Calculations on Fe13Ga3 (Amm2) (at 5 GPa) with r2SCAN yield an a-axis lattice constant of 8.102 angstrom, a cell parameter along the b axis of 5.651 angstrom, a c of 8.204 angstrom, a mass density of 8.268 g/cm³, an average nearest-neighbor distance of 2.450 angstrom and a d_min(Fe–first shell) of 2.438 angstrom.

With r2SCAN+D3(BJ), we obtain for WV2S2Se4 (Cm, #8) a mass density of 6.455 g/cm³, an average nearest-neighbor distance of 2.412 angstrom, an a-axis lattice constant of 15.60 angstrom, a cell parameter along the b axis of 3.262 angstrom, a c of 7.245 angstrom and an interaxial angle β in the conventional cell of 111.7 degrees.